DFT results

Calculations on the reaction O-[C3H9Si]* + AlCl3 → O-AlCl2* + [C3H9Si]Cl at a full inhibitor layer of (dimethylamino)trimethylsilane (bound by SiMe3(NMe2) + H* → SiC3H9* + C2H7N; 0.7 per nm²) on methylated amorphous SiO2 (a model of SiOCH), with 2.8 Si-CH3 and 1.4 OH per nm² (1.45 nm² cell) with rev-vdW-DF2//r²SCAN+rVV10 (remark: not checked against measurements; one patch of a glass that a learned potential made; the slab may have a lower form) yield a transition-state energy referenced to the reactants at infinite separation of 0.21 eV, an activation energy E$_{a}$ referenced to the adsorbed state of 1.25 eV, a reaction energy from the separated reactants to the adsorbed products of -0.97 eV and a ΔE, separated reactants → separated products of 0.05 eV. With r²SCAN+rVV10, we obtain for the reaction [C2F3O2]* + Ru(tmm)(CO)3 → [C2F3O2]Ru(tmm)(CO)2* + CO (Ru(tmm)(CO)3 = tricarbonyl(trimethylenemethane)ruthenium) at a full inhibitor layer of CF3COOH (bound by CF3COOH + NH2* → C2O2F3* + NH3; 3.4 per nm²), less one molecule per cell, on amorphous Si$_{3}$N$_{4}$ surface with 4.3 NH$_{2}$ nm⁻² and 4.3 NH nm⁻² (1.16 nm² surface unit cell) (remark: not checked against measurements; an unconfirmed saddle; its edge-sharing tetrahedra may be unusually reactive; one patch of a glass that a learned potential made; the slab has a lower form) a transition-state energy referenced to the reactants at infinite separation of 1.13 eV and an activation energy E$_{a}$ referenced to the adsorbed state of 1.90 eV. With r²SCAN+rVV10, we obtain for the reaction Hf(NMe2)4 → Hf(NMe2)3* + NMe2* (Hf(NMe2)4 = tetrakis(dimethylamido)hafnium) at a full inhibitor layer of iodoethane (bound by EtI → C2H4* + I* + ½ H2; 2.5 per nm²), less one molecule per cell, on bare Ru(0001) (1.57 nm² cell) (remark: not checked against measurements; the inhibitors move aside, over an unknown barrier) a transition-state energy referenced to the reactants at infinite separation of -0.71 eV, an activation energy E$_{a}$ referenced to the adsorbed state of 0.57 eV, a shift of the transition-state energy by the inhibitor, inhibited less uninhibited surface, each at its best site of 2.48 eV and a reaction energy from the separated reactants to the adsorbed products of -1.20 eV. Calculations on the reaction Si-Si + H2 → Si-H + H-Si of one molecule with one Si-Si bond in hydrogenated amorphous silicon carbide (SiC:H) with 42% H (modelled as Si40C44H60) (lowest found in a search over such bonds) with r²SCAN on r²SCAN+rVV10 geometries (remark: barely checked against measurements; the glass is a bond-switching model; probably about 0.2 eV too low, to judge by coupled cluster on molecules) yield a relative TS energy ΔE$_{TS}$ (w.r.t. the gas-phase reactant and guest-free glass) of 1.65 eV. Calculations on the reaction [S]* + Hf(OiPr)4 → OiPr* + [S]Hf(OiPr)3* (Hf(OiPr)4 = tetraisopropoxohafnium) at a full inhibitor layer of butanethiol (bound by BuSH → C4H9* + S* + ½ H2; 2.7 per nm²) on bare W(110) surface (1.48 nm² surface unit cell) with rev-vdW-DF2//r²SCAN+rVV10 (remark: not checked against measurements; an unconfirmed saddle) yield a transition-state energy referenced to the reactants at infinite separation of 0.31 eV. With optB88-vdW//r²SCAN+rVV10, we obtain for the reaction O-H* + Hf(OtBu)4 → O-Hf(OtBu)3* + tBuOH (Hf(OtBu)4 = tetrakis(tert-butoxo)hafnium) at a full inhibitor layer of aniline (bound by aniline + OH* → C6H6N* + H2O; 4.2 per nm²) on a-HfO$_{2}$ slab with 6.7 surface OH per nm² (1.19 nm² surface unit cell) (remark: not checked against measurements; a surface atom is drawn up, over an unknown barrier; an unconfirmed saddle; one patch of a glass that a learned potential made) a transition-state energy referenced to the reactants at infinite separation of 0.86 eV and a shift of the transition-state energy by the inhibitor, inhibited less uninhibited surface, each at its best site of 2.91 eV. Calculations on the reaction HfCp(NMe2)3 → C11H22HfN3* + H* (by C-H scission; HfCp(NMe2)3 = (cyclopentadienyl)tris(dimethylamido)hafnium) at a full inhibitor layer of 2,2,6,6-tetramethyl-3,5-heptanedione (enol) (bound by Hthd → C11H19O2* + ½ H2; 1.3 per nm²), less one molecule per cell, on bare Cu(111) surface (1.48 nm² surface unit cell) with rev-vdW-DF2//r²SCAN+rVV10 (remark: not checked against measurements; the inhibitors move aside, over an unknown barrier) yield a transition-state energy referenced to the reactants at infinite separation of -0.50 eV, an activation energy E$_{a}$ referenced to the adsorbed state of 0.70 eV and a shift of the transition-state energy by the inhibitor, inhibited less uninhibited surface, each at its best site of -0.16 eV. Calculations on the reaction [CH3O3S]* + MoO2Cl2 → Cl* + [CH3O3S]MoO2Cl at a full inhibitor layer of methanesulfonic acid (bound by MeSO3H + OH* → CH3SO3* + H2O; 3.6 per nm²) on a-Al$_{2}$O$_{3}$ slab with 7.2 surface OH per nm² (1.11 nm² surface unit cell) with HSE06-D3(BJ)//r²SCAN+rVV10 (remark: not checked against measurements; from a constrained structure, not a true saddle; one patch of a glass that a learned potential made; the slab has a lower form; the true top may be higher) yield a transition-state energy referenced to the reactants at infinite separation of 0.11 eV and an activation energy E$_{a}$ referenced to the adsorbed state of 1.15 eV.